{"compound": "Re3S4Cl", "space_group": "P-1", "system": "+3% biaxial strain in the (001) plane", "method": "PBE+D3(BJ)", "remark": "doubtful", "electron effective mass m* [mₑ]": 1.23}
{"compound": "24R-SiC", "space_group": "R3m", "system": "+3% equibiaxial strain in (0001)", "method": "PBEsol", "electron effective mass m* [mₑ]": 0.40, "measured": "unstrained SiC (α, wurtzite, P63mc): electron mass = 0.6 m_e"}
{"compound": "Sr2SbCl", "space_group": "P3m1", "method": "r²SCAN", "electron effective mass m* [mₑ]": 0.34}
{"compound": "Mg2Zn3S4Se", "space_group": "R3m", "system": "+4.5% biaxial strain in the (0001) plane", "method": "mBJ", "electron effective mass m* [mₑ]": 0.28}
{"compound": "orthorhombic Al3SbAs2", "space_group": "Imm2", "method": "PBEsol", "electron effective mass m* [mₑ]": 0.32}
{"compound": "Ge2SbScSe5", "system": "isolated sheet, isotropic in-plane strain of +2%", "method": "PBEsol", "remark": "doubtful", "electron effective mass m* [mₑ]": 0.30}
{"compound": "cubic PbF2", "space_group": "Fm-3m", "system": "+2.4% equibiaxial strain in (001)", "method": "PBEsol", "electron effective mass m* [mₑ]": 0.71}
{"compound": "orthorhombic ordered GeSe0.5Te0.5", "space_group": "Pmn21", "method": "rev-vdW-DF2", "remark": "doubtful: the gap is so narrow that the bands may be inverted", "electron effective mass m* [mₑ]": 0.29}